First-principles data

| Crystal | Space group | Functional | Result |
|---|---|---|---|
| NbNi2B2 | Cmc21 | r2SCAN | unscreened free-carrier plasma energy ħω_p 3.30 eV; minimum unscreened plasma energy over polarizations 2.55 eV; first (lowest) plasmon energy 21.82 eV; solar absorptance at zero transmittance 42 %; T_vis of a 10 nm film 23 %; energy width ΔE of the hyperbolic window 0.00 eV |
| SrNi2Si2 | Cmcm, No. 63 | r2SCAN | unscreened free-carrier plasma energy ħω_p 3.81 eV; minimum unscreened plasma energy over polarizations 3.60 eV; first (lowest) plasmon energy 14.47 eV; −ε′/ε″ (633 nm) 0.13; solar absorptance at zero transmittance 49 %; T_vis of a 10 nm film 34 % |
| CeNdN2 | R-3m, No. 166 | r2SCAN | unscreened free-carrier plasma energy ħω_p 2.44 eV; minimum unscreened plasma energy over polarizations 1.97 eV; first (lowest) plasmon energy 12.62 eV; solar absorptance at zero transmittance 65 %; T_vis of a 10 nm film 58 %; energy width ΔE of the hyperbolic window 0.00 eV |
| IrAuZn2 | P4/mmm, No. 123 | r2SCAN | unscreened free-carrier plasma energy ħω_p 5.11 eV; minimum unscreened plasma energy over polarizations 4.60 eV; first (lowest) plasmon energy 13.79 eV; solar absorptance at zero transmittance 42 %; T_vis of a 10 nm film 25 %; energy width ΔE of the hyperbolic window 0.00 eV |
| ZrBi3 | Cmcm, No. 63 | r²SCAN+rVV10 | unscreened free-carrier plasma energy ħω_p 3.89 eV; minimum unscreened plasma energy over polarizations 3.19 eV; first (lowest) plasmon energy 16.17 eV; solar absorptance at zero transmittance 39 %; T_vis of a 10 nm film 15 %; energy width ΔE of the hyperbolic window 0.00 eV |
| Fe6IrGe | P4/mmm, No. 123 | r2SCAN | unscreened free-carrier plasma energy ħω_p 4.82 eV; first (lowest) plasmon energy 16.42 eV; −ε′/ε″ (633 nm) 0.30; solar absorptance at zero transmittance 37 %; T_vis of a 10 nm film 23 %; energy width ΔE of the hyperbolic window 0.00 eV |
| HoPt2In | P6_3/mmc, No. 194 | r2SCAN | unscreened free-carrier plasma energy ħω_p 4.85 eV; minimum unscreened plasma energy over polarizations 4.30 eV; first (lowest) plasmon energy 12.62 eV; −ε′/ε″ (633 nm) 0.28; solar absorptance at zero transmittance 39 %; T_vis of a 10 nm film 34 % |
| Pd2HfSn | Pmmn, No. 59 | r2SCAN | unscreened free-carrier plasma energy ħω_p 2.93 eV; minimum unscreened plasma energy over polarizations 2.57 eV; first (lowest) plasmon energy 13.30 eV; solar absorptance at zero transmittance 49 %; T_vis of a 10 nm film 26 %; energy width ΔE of the hyperbolic window 0.00 eV |
| TaW | P2_1/m, No. 11 | r2SCAN | unscreened free-carrier plasma energy ħω_p 7.36 eV; minimum unscreened plasma energy over polarizations 7.12 eV; −ε′/ε″ (633 nm) 0.09; solar absorptance at zero transmittance 36 %; T_vis of a 10 nm film 21 %; average interband ε₂ between 800 and 2500 nm 24 |
| beta-LiSn | I41/amd | r2SCAN | unscreened free-carrier plasma energy ħω_p 4.84 eV; first (lowest) plasmon energy 13.10 eV; −ε′/ε″ (633 nm) 0.18; solar absorptance at zero transmittance 35 %; T_vis of a 10 nm film 16 %; energy width ΔE of the hyperbolic window 0.00 eV |
| Ti3PtC2 | P6_3/mmc, No. 194 | r2SCAN | unscreened free-carrier plasma energy ħω_p 3.94 eV; minimum unscreened plasma energy over polarizations 3.27 eV; first (lowest) plasmon energy 11.35 eV; solar absorptance at zero transmittance 45 %; T_vis of a 10 nm film 24 %; energy width ΔE of the hyperbolic window 0.00 eV |
| PdPtAl | Pnma, No. 62 | r2SCAN | unscreened free-carrier plasma energy ħω_p 4.76 eV; minimum unscreened plasma energy over polarizations 3.54 eV; first (lowest) plasmon energy 17.93 eV; −ε′/ε″ (633 nm) 0.19; solar absorptance at zero transmittance 39 %; T_vis of a 10 nm film 24 % |
| La2AuAl7 | P-4m2, No. 115 | r2SCAN | unscreened free-carrier plasma energy ħω_p 2.34 eV; minimum unscreened plasma energy over polarizations 1.83 eV; first (lowest) plasmon energy 13.51 eV; −ε′/ε″ (633 nm) 0.15; solar absorptance at zero transmittance 37 %; T_vis of a 10 nm film 17 % |
| Sr5YSe6 | C2/m, No. 12 | r²SCAN+rVV10 | unscreened free-carrier plasma energy ħω_p 2.61 eV; minimum unscreened plasma energy over polarizations 2.49 eV; first (lowest) plasmon energy 1.22 eV; width of the transparent region above the plasmon frequency 2.30 eV; solar absorptance at zero transmittance 75 %; T_vis of a 10 nm film 94 % |
| Y5Mo2C7 | Cmmm, No. 65 | r2SCAN | unscreened free-carrier plasma energy ħω_p 2.40 eV; minimum unscreened plasma energy over polarizations 1.34 eV; first (lowest) plasmon energy 15.14 eV; solar absorptance at zero transmittance 56 %; T_vis of a 10 nm film 29 %; energy width ΔE of the hyperbolic window 0.05 eV |
| Ag3Au2In2 | C2/m, No. 12 | r2SCAN | unscreened free-carrier plasma energy ħω_p 7.44 eV; minimum unscreened plasma energy over polarizations 6.97 eV; first (lowest) plasmon energy 9.40 eV; −ε′/ε″ (633 nm) 1.4; solar absorptance at zero transmittance 20 %; T_vis of a 10 nm film 23 % |
| HfCo3Si2 | P6/mmm, No. 191 | r2SCAN | unscreened free-carrier plasma energy ħω_p 4.95 eV; minimum unscreened plasma energy over polarizations 2.88 eV; first (lowest) plasmon energy 20.88 eV; solar absorptance at zero transmittance 43 %; T_vis of a 10 nm film 26 %; energy width ΔE of the hyperbolic window 0.25 eV |
| TmRh2Si2 | I4/mmm, No. 139 | r2SCAN | unscreened free-carrier plasma energy ħω_p 4.43 eV; minimum unscreened plasma energy over polarizations 3.83 eV; first (lowest) plasmon energy 17.06 eV; −ε′/ε″ (633 nm) 0.17; solar absorptance at zero transmittance 42 %; T_vis of a 10 nm film 28 % |
| Mg5Au2Sn2 | Cmce, No. 64 | r2SCAN | unscreened free-carrier plasma energy ħω_p 4.39 eV; minimum unscreened plasma energy over polarizations 3.90 eV; first (lowest) plasmon energy 11.23 eV; −ε′/ε″ (633 nm) 0.96; solar absorptance at zero transmittance 23 %; T_vis of a 10 nm film 17 % |
| YRu2Ga2B | P4/mmm | r2SCAN | unscreened free-carrier plasma energy ħω_p 3.38 eV; solar absorptance at zero transmittance 50 %; T_vis of a 10 nm film 33 %; average interband ε₂ between 800 and 2500 nm 32 |
| HfWSi | Pnma, No. 62 | r2SCAN | unscreened free-carrier plasma energy ħω_p 3.33 eV; minimum unscreened plasma energy over polarizations 2.83 eV; first (lowest) plasmon energy 21.53 eV; solar absorptance at zero transmittance 45 %; T_vis of a 10 nm film 22 %; energy width ΔE of the hyperbolic window 0.00 eV |
| LaTiIr2Al | I-4m2, No. 119 | r2SCAN | unscreened free-carrier plasma energy ħω_p 3.53 eV; minimum unscreened plasma energy over polarizations 2.78 eV; first (lowest) plasmon energy 13.95 eV; solar absorptance at zero transmittance 45 %; T_vis of a 10 nm film 23 %; energy width ΔE of the hyperbolic window 0.00 eV |
| Zr6RuTe2 | P-62m, No. 189 | r2SCAN | unscreened free-carrier plasma energy ħω_p 3.52 eV; minimum unscreened plasma energy over polarizations 2.14 eV; first (lowest) plasmon energy 17.97 eV; solar absorptance at zero transmittance 42 %; T_vis of a 10 nm film 21 %; energy width ΔE of the hyperbolic window 0.00 eV |
| Zr4CuAs | P4/mcc, No. 124 | r2SCAN | unscreened free-carrier plasma energy ħω_p 2.94 eV; minimum unscreened plasma energy over polarizations 2.50 eV; first (lowest) plasmon energy 16.36 eV; −ε′/ε″ (633 nm) 0.07; solar absorptance at zero transmittance 40 %; T_vis of a 10 nm film 22 % |